Simulation summary

| formula | symmetry | theory | E_form [eV per atom] |
|---|---|---|---|
| Sr3ZnGe3Si2 | No. 189 | MACE-MPA-0 (machine-learned potential) | -0.30 |